crystal, symmetry, theory, binding energy of the lowest direct exciton [eV], reflectance at 589 nm [%], refractive index at 589 nm
tetragonal SiS₂, "I4/mcm, tetragonal", HSE06+BSE, 0.758, 13.85, 2.185